Computed values

formula, symmetry, functional, ε′(633 nm), imaginary dielectric function ε_2(633 nm)
MoZn13, C2/m, r²SCAN, 5.4, 31